First-principles data

GLLB-SC predicts that ScYAl2O6 (No. 164) (under biaxial strain of -2% in the (0001) plane) has a harmonic mean of the directional hole effective masses of 1.422 mₑ.
DFT-PBEsol predicts that a two-dimensional crystal of In3AlGa2Se6 (ε_biax = +1.2% in plane) has a harmonic mean of the directional hole effective masses of 3.071 mₑ, a ΔE vs. the undeformed cell of 2.102 meV per atom and a mean in-plane stress (σxx + σyy)/2 (negative in compression) of 0.907 N/m.